Simulation summary

| Formula | Symmetry | System | Theory | Remark | Result |
|---|---|---|---|---|---|
| Sc2In2AlGa2N7 | No. 8 | - | PET-MAD-S 1.6+D3(BJ) (machine-learned potential) | - | heat of formation -0.88 eV/atom |
| ZnGa2SSe3 | No. 1 | neutral Ga self-interstitial, supercell size: 35 atoms, reference: pure elements | HSE06 | doubtful: it includes the strain energy of another functional's geometry | formation energy E_f 2.88 eV |
| C15 TaV2 | No. 227 | - | TM | - | density of electronic states g(E) within roughly 0.4 eV on either side of the Fermi level 1.418 states/eV per atom |
| Fe6Mn2Co | R-3 | - | PET-OMat-S (machine-learned potential) | - | B0 165 GPa |